DFT results

Within BEEF-vdW, LaPdGaN in P4/nmm is found to have an energy of formation of -0.92 eV/atom.
CdSiAsP in I212121 (1 + 1 superlattice) was studied in PBEsol, where its energy of formation equals -0.14 eV/atom.